[PBEsol] NbWMo4 (space group Cmm2): near-Fermi-level density of states (DOS, window half-width ≈ 0.2 eV) = 0.505 states/eV per atom, GH = 118.6 GPa, Young's modulus (Voigt–Reuss–Hill average) = 310.1 GPa, ħω_p (directional average) = 7.395 eV, ρ0λ averaged over transport directions = 7.561 10⁻¹⁶ Ω m², Voigt-Reuss-Hill Poisson ratio ν_VRH = 0.307
[OFR2] Sr2YScPt4Zn2 (space group C222): near-Fermi-level density of states (DOS, window half-width ≈ 0.2 eV) = 0.493 states/eV per atom
[HSE06] ZrSi2 (zirconium disilicide) (space group Cmcm), under uniaxial strain of +1.5% in the [100] direction: near-Fermi-level density of states (DOS, window half-width ≈ 0.2 eV) = 0.243 states/eV per atom, total energy per atom referenced to zero strain = 2.579 meV atom⁻¹, uniaxial stress σ (positive in tension) = 3.010 GPa
[PBEsol] CuTe (copper(II) telluride) (space group P42/mnm): near-Fermi-level density of states (DOS, window half-width ≈ 0.2 eV) = 0.751 states/eV per atom